DFT results

YCo2In (Pmma, no. 51) | DFT-r2SCAN | V/N: 18.1 A^3/atom
Ba2Zn3Ge5 (Ibam) | DFT-r2SCAN | mass per unit volume: 6.25 g/cm3 | signed distance to the hull of all other phases (positive above): 50 meV per atom | cohesive energy E_c: 3.17 eV atom⁻¹ | electronic density of states at the Fermi level N(E_F): 0.28 per eV per atom
AgIn5S8 (Pmma, no. 51) | DFT-r2SCAN | net magnetic moment μ: 0.00 μB/atom
Tm2Hg (Pnma, no. 62) | DFT-HSE06 (remark: 4f levels left out) | calculated band gap: 0.00 eV
HfS3 (P2_1/m, no. 11) | r2SCAN+D4 | shear modulus: 26 GPa | modulus of elasticity in tension: 64 GPa
Sc4HfN4 (I4/m, no. 87) | DFT-PBEsol | shear modulus: 129 GPa | modulus of elasticity in tension: 312 GPa
NaNi4As3 (P4/mmm, no. 123) | DFT-r2SCAN | formation enthalpy: -0.33 eV atom⁻¹
ordered Mg0.5Cd0.5O (R-3m, no. 166) | DFT-r2SCAN | elongation of the equilibrium crystal shape: 1.02 | flatness of the equilibrium crystal habit: 1 | area fraction of the dominant facet family in the Wulff shape: 100 % | Wulff-averaged surface energy: 0.84 J/m^2 | ΔE_f (5 nm particle): -1.969 eV atom⁻¹ | equilibrium crystal shape (ECS) sphericity Ψ: 0.81
double perovskite Cs2BiCuCl6, (210) surface plane | r2SCAN+rVV10 (remark: perhaps lowered by a distortion) | specific surface energy: 0.32 J/m^2
V4GaAlN2 (P-6m2), no spin | DFT-r2SCAN | formation enthalpy: -0.87 eV atom⁻¹
ReSeS (P-1, no. 2) | r2SCAN+rVV10 | V/N: 19.7 A^3/atom
Sc4Ni2Hg5 (I4/mmm, no. 139) | DFT-r2SCAN | V/N: 19.7 A^3/atom